Calculated properties

formula & symmetry & functional & result \\
\hline
NaMg2(SeO3)2(OH) & Pnma & DFT-r2SCAN & m*$_{pol}$ (electron) 6.2 mₑ \\
ScV3O9 & C2/c & DFT-r2SCAN & m*$_{pol}$ (electron) 4.5 mₑ \\
baddeleyite (ZrO$_2$) & - & DFT-r2SCAN & m*$_{pol}$ (electron) 4.5 mₑ \\
Li16Nb2ON8 & R-3 & DFT-r2SCAN & m*$_{pol}$ (electron) 1.9 mₑ; m* (hole polaron) 14 mₑ \\
BaLaAgTeSe2 & Cmcm & r²SCAN+rVV10 and r²SCAN & m*$_{pol}$ (electron) 1.5 mₑ \\
B-type Sc2O3 & C2/m & DFT-r2SCAN & m*$_{pol}$ (electron) 8.8 mₑ; m* (hole polaron) 4.7 mₑ \\
TaNbO$_2$N$_2$ & C2/m & DFT-r2SCAN & m*$_{pol}$ (electron) 1.9 mₑ \\
ScGaO$_3$ & R$\bar{3}$ & DFT-r2SCAN & m*$_{pol}$ (electron) 5.6 mₑ \\
LiInMo$_3$O$_8$ & P3m1 & r²SCAN+U & m*$_{pol}$ (electron) 8.3 mₑ; m* (hole polaron) 9.1 mₑ \\
MgP$_2$ & P4$_3$2$_1$2 & DFT-r2SCAN & m*$_{pol}$ (electron) 1.2 mₑ \\
SrO$_2$ & Pnma & DFT-r2SCAN & m*$_{pol}$ (electron) 1.9 mₑ \\
MoO$_3$ & Pna2$_1$ & DFT-r2SCAN & m*$_{pol}$ (electron) 1.2 mₑ \\